Calculations on BiTh₃Te₂ in #164 with anisotropic Eliashberg theory in PBEsol yield a superconducting temperature by anisotropic Eliashberg theory of 0.0 K. With r2SCAN meta-GGA, we obtain for CdMn₃SeS₃ in #156 a volume of 23.2 Å³/atom. Calculations on Fe₈Co₇Pd in #221 with r2SCAN meta-GGA yield a density of 8.52 g/cm³, an energy above competing phases of 44 meV/atom, a cohesive energy of 4.82 eV/atom and a states at Fermi level of 0.53 per eV per atom. Calculations on the (100) surface of HfGe₂N₄ in #91 with r2SCAN meta-GGA yield a surface energy of 1.44 J/m2. With HSE06, with r2SCAN's spin-orbit correction and a shift set by hand, we obtain for SrBiO₃ in #14 (wavelength: 580, thickness: 600, diameter: 10, bias: 0.5, gap: HSE06, bands: semilocal, shift: -0.07) (remark: with an input set by hand) a calculated band gap in the photodiode of 1.20 eV. With HSE06 hybrid DFT, we obtain for silicon sesquitelluride in #178 a calculated least direct gap of 2.70 eV, a density of 3.80 g/cm³ and an energy above competing phases of -37 meV/atom. Measurements on Si2Te3 (hexagonal, P-31c) find a band gap of 1.89 eV and a density of 4.53 g/cm³ (X-ray). With Boltzmann equation in r2SCAN, we obtain for barium digermanate in #64 a share of the lattice thermal conductivity that is tunnelling between modes at 300 K by the Boltzmann equation in r2SCAN of 6.80 %, a ratio of the best direction's lattice thermal conductivity to the worst's at 300 K by the Boltzmann equation in r2SCAN of 2.71, a lattice thermal conductivity in its worst direction at 300 K by the Boltzmann equation in r2SCAN of 2.41 W/(m K), a mean width of the phonons, as a share of their frequency, at 300 K by the Boltzmann equation in r2SCAN of 1.73 % and a mean lattice thermal conductivity in r2SCAN at 300 K in grains of 20 nm of 2.2 W/(m K). Calculations on BaPr₂Cu₂ in #65 with r2SCAN+rVV10 (remark: 4f moments left out; the magnetic order is undecided) yield a net moment of 0.05 μB/atom.